optB86b-vdW on r2SCAN geometries gives rhodium diffusion by exchange with a vacancy in hexagonal hafnium diboride in No. 191 (on Hf's site, paired with a vacancy of Hf) (remark: not checked against measurements; activation energies built on it missed their lab check) a migration barrier (within the (001) plane) of 4.92 eV, a upper bound on the migration barrier (in all three dimensions) of 8.48 eV and a top of the highest hop in which the guest moves (above the lowest guest-vacancy pair) of 2.41 eV.